Calculated properties

Ag7Cu3(1 1 0) slab (P4mm, No. 99), film thickness 6.0 Å
functional: DFT-PBEsol
remark: doubtful
density of states within about 0.2 eV of the Fermi energy: 0.314 states/eV per atom

CrRh3(3 1 1) slab (Pm-3m, No. 221), film thickness 5.6 Å
functional: DFT-PBEsol
magnetization M: 0.40 Bohr magnetons per atom

Fr2TlAlF6 (Fm-3m), (110) surface, 12.9 Å film
functional: DFT-HSE06
calculated band gap: 5.91 eV

CrRh4 (I4/m, No. 87)
functional: SevenNet-l3i5 (machine-learned potential)
E_f: -0.09 eV per atom

SrAuAs (P-6m2, No. 187), O_i (q = 0) defect, 36-atom supercell
functional: SOGGA
density of states within about 0.4 eV of the Fermi energy: 0.170 states/eV per atom

BaRh2Zn2 (I4/mmm), (100) surface, 11.2 Å film
functional: DFT-PBEsol
workfunction: 3.70 eV

Y3Sc5N8 (C2/m, No. 12), V_Sc (q = 0) defect (site 1 of 3), 32-atom supercell
functional: DFT-PBEsol
remark: doubtful: the moment doesn't fit the electron count, so bands are partly filled on this k-mesh
total magnetic moment per cell: 1.342 μ_B
largest single-site spin moment (m_max): 0.257 μ_B

Mn3CoNi4Al8 (I4/mmm, No. 139)
functional: MACE-MPA-0 (machine-learned potential)
B_0: 136 GPa